Crystal	Space group	System	Functional	Energy difference ΔE with respect to the unstrained lattice [meV/atom]	Axial stress under uniaxial loading (tensile positive) [GPa]
AlSb	F-43m	-0.8% uniaxial strain along [110]	PET-MAD-S 1.6 (machine-learned potential)	0.407	-0.562